With an independent-particle absorption spectrum (r2SCAN, shifted to G0W0's gap), we obtain for Zr2SnO5 [No. 14] (gap: G0W0, wavelength: 589, thickness: 500) a computed height of the onset of absorption above the band gap of 0.21 eV, a refractive index at 589 nm of 2.35 and a birefringence at 589 nm of 0.061.
Calculations on CsTaF6 [No. 148] (gap: own, wavelength: 589, thickness: 500) with r2SCAN meta-GGA yield a computed height of the onset of absorption above the band gap of 0.05 eV, a computed Kane energy of the transition across the least direct gap of 0.00 eV, a spread of the onset of absorption between polarisations of 0.01 eV, an absorption coefficient at 589 nm of 0.00 per μm, a limiting solar efficiency of a film 500 nm thick of 0.0 % and a refractive index at 589 nm of 1.56.
With an independent-particle absorption spectrum (r2SCAN, shifted to G0W0's gap), we obtain for BaSn4Ta4O15 [Cm] (gap: G0W0, wavelength: 285, thickness: 500) a computed height of the onset of absorption above the band gap of 0.17 eV, a refractive index at 285 nm of 2.77 and a birefringence at 285 nm of 0.542.
Calculations on K2Na2BeP2 [No. 166] (gap: own, wavelength: 589, thickness: 500) with r2SCAN meta-GGA yield a computed height of the onset of absorption above the band gap of 0.71 eV and a computed Kane energy of the transition across the least direct gap of 0.00 eV.
Calculations on SbSI [No. 156] (gap: own, wavelength: 589, thickness: 500) with r2SCAN+D4 yield a computed height of the onset of absorption above the band gap of 0.01 eV, a computed Kane energy of the transition across the least direct gap of 1.91 eV, a spread of the onset of absorption between polarisations of 0.00 eV, an absorption coefficient at 589 nm of 23.88 per μm, a limiting solar efficiency of a film 500 nm thick of 27.9 % and a refractive index at 589 nm of 4.13. In experiments on SbSI (phase not stated), the refractive index is 3.8 (single crystal, greatest principal value, typical value).
Calculations on Ge7SiAs8Se8 [No. 43] (gap: HSE06, wavelength: 589, thickness: 500) with an independent-particle absorption spectrum (r2SCAN+rVV10, shifted to HSE06's gap) yield a computed height of the onset of absorption above the band gap of 0.15 eV, a refractive index at 589 nm of 3.36 and a birefringence at 589 nm of 0.135.
Calculations on TiP2Se2S4 [No. 43] (gap: HSE06, wavelength: 589, thickness: 500) with an independent-particle absorption spectrum (r2SCAN+rVV10, shifted to HSE06's gap) yield a computed height of the onset of absorption above the band gap of 0.01 eV, a refractive index at 589 nm of 3.23 and a birefringence at 589 nm of 0.766.
With an independent-particle absorption spectrum (r2SCAN, shifted to HSE06's gap), we obtain for NaCuCO3 [No. 11] (gap: HSE06, wavelength: 589, thickness: 500) a computed height of the onset of absorption above the band gap of 0.53 eV, a refractive index at 589 nm of 1.90 and a birefringence at 589 nm of 0.345.
Calculations on CsHgTeF [No. 36] (gap: own, wavelength: 589, thickness: 500) with an independent-particle absorption spectrum (r2SCAN, shifted to r2SCAN+rVV10's gap) yield a computed height of the onset of absorption above the band gap of 0.03 eV, a spread of the onset of absorption between polarisations of 1.21 eV, an absorption coefficient at 589 nm of 11.70 per μm, a limiting solar efficiency of a film 500 nm thick of 24.3 %, a refractive index at 589 nm of 2.57 and a birefringence at 589 nm of 0.852.
Calculations on Na3Ag3Sb2 [No. 166] (gap: HSE06, wavelength: 589, thickness: 500) with an independent-particle absorption spectrum (PBE, shifted to HSE06's gap) yield a computed height of the onset of absorption above the band gap of 0.30 eV, a spread of the onset of absorption between polarisations of 0.11 eV, an absorption coefficient at 589 nm of 57.55 per μm and a limiting solar efficiency of a film 500 nm thick of 19.4 %.
With an independent-particle absorption spectrum (r2SCAN, shifted to G0W0's gap), we obtain for SnWO4 [No. 14] (gap: G0W0, wavelength: 589, thickness: 500) a computed height of the onset of absorption above the band gap of 0.03 eV, a refractive index at 589 nm of 2.35 and a birefringence at 589 nm of 0.150.
With an independent-particle absorption spectrum (r2SCAN, shifted to HSE06's gap), we obtain for KBaSiP2 [No. 69] (gap: HSE06, wavelength: 589, thickness: 50) a computed height of the onset of absorption above the band gap of 0.06 eV, a spread of the onset of absorption between polarisations of 0.41 eV, an absorption coefficient at 589 nm of 27.32 per μm, a limiting solar efficiency of a film 50 nm thick of 18.7 %, a refractive index at 589 nm of 3.07 and a birefringence at 589 nm of 0.479.
With r2SCAN+rVV10, we obtain for RbLiPb2Te3 [No. 160] (gap: own, wavelength: 589, thickness: 500) a computed height of the onset of absorption above the band gap of 0.06 eV, a computed Kane energy of the transition across the least direct gap of 2.00 eV, a spread of the onset of absorption between polarisations of 0.00 eV, an absorption coefficient at 589 nm of 7.61 per μm, a limiting solar efficiency of a film 500 nm thick of 26.1 % and a refractive index at 589 nm of 4.65.
Calculations on KAuCl3 [No. 87] with an independent-particle absorption spectrum (r2SCAN+rVV10, shifted to HSE06's gap) yield a computed height of the onset of absorption above the band gap of 0.07 eV.
Calculations on BaInAsO [Cmc21] (gap: own, wavelength: 589, thickness: 500) with r2SCAN meta-GGA yield a computed height of the onset of absorption above the band gap of 0.66 eV, a computed Kane energy of the transition across the least direct gap of 0.57 eV, a spread of the onset of absorption between polarisations of 0.53 eV, an absorption coefficient at 589 nm of 7.63 per μm, a limiting solar efficiency of a film 500 nm thick of 18.5 % and a refractive index at 589 nm of 3.19.
Calculations on Li11Si6As5Te22 [No. 1] (gap: HSE06, wavelength: 589, thickness: 30) with an independent-particle absorption spectrum (r2SCAN+rVV10, shifted to HSE06's gap) yield a computed height of the onset of absorption above the band gap of 0.09 eV, a refractive index at 589 nm of 4.86 and a birefringence at 589 nm of 0.529.
With an independent-particle absorption spectrum (r2SCAN, shifted to HSE06's gap), we obtain for GeS2 [No. 36] (gap: HSE06, wavelength: 589, thickness: 500) a computed height of the onset of absorption above the band gap of 0.41 eV, a refractive index at 589 nm of 2.42 and a birefringence at 589 nm of 0.046. As measured, GeS2 (amorphous) has a refractive index of 2.1635 (at 532 nm).
Calculations on Rb2TeI2Cl4 [No. 2] (gap: HSE06, wavelength: 589, thickness: 500) with an independent-particle absorption spectrum (r2SCAN+rVV10, shifted to HSE06's gap) yield a computed height of the onset of absorption above the band gap of 0.39 eV, a spread of the onset of absorption between polarisations of 0.02 eV, an absorption coefficient at 589 nm of 0.00 per μm, a limiting solar efficiency of a film 500 nm thick of 5.1 %, a refractive index at 589 nm of 2.44 and a birefringence at 589 nm of 0.842.
With an independent-particle absorption spectrum (r2SCAN+rVV10, shifted to HSE06's gap), we obtain for KAuTe2 [No. 127] (gap: HSE06, wavelength: 589, thickness: 500) a computed height of the onset of absorption above the band gap of 0.45 eV, a spread of the onset of absorption between polarisations of 0.03 eV, an absorption coefficient at 589 nm of 46.94 per μm, a limiting solar efficiency of a film 500 nm thick of 20.7 %, a refractive index at 589 nm of 4.17 and a birefringence at 589 nm of 1.918.
With r2SCAN meta-GGA, we obtain for NaAsSe2 [Pm] (gap: own, wavelength: 589, thickness: 500) a computed height of the onset of absorption above the band gap of 0.18 eV and a computed Kane energy of the transition across the least direct gap of 1.90 eV.
Calculations on RbSbS2 [No. 15] (gap: HSE06, wavelength: 589, thickness: 500) with an independent-particle absorption spectrum (r2SCAN, shifted to HSE06's gap) yield a computed height of the onset of absorption above the band gap of 0.18 eV and a spread of the onset of absorption between polarisations of 0.49 eV.
Calculations on KNbS3 [No. 36] (gap: HSE06, wavelength: 589, thickness: 500) with an independent-particle absorption spectrum (r2SCAN, shifted to HSE06's gap) yield a computed height of the onset of absorption above the band gap of 0.30 eV, a spread of the onset of absorption between polarisations of 1.20 eV, an absorption coefficient at 589 nm of 13.68 per μm and a limiting solar efficiency of a film 500 nm thick of 24.0 %.
With an independent-particle absorption spectrum (r2SCAN, shifted to HSE06's gap), we obtain for Ag5Au3S4 [No. 166] (gap: HSE06, wavelength: 800, thickness: 500) a computed height of the onset of absorption above the band gap of 0.26 eV, a refractive index at 800 nm of 3.12 and a birefringence at 800 nm of 0.000.
With r2SCAN+rVV10, we obtain for KInTe2 [No. 140] (gap: own, wavelength: 589, thickness: 500) a computed height of the onset of absorption above the band gap of 0.75 eV, a computed Kane energy of the transition across the least direct gap of 0.00 eV, a spread of the onset of absorption between polarisations of 0.18 eV, an absorption coefficient at 589 nm of 1.65 per μm, a limiting solar efficiency of a film 500 nm thick of 12.3 % and a refractive index at 589 nm of 3.43.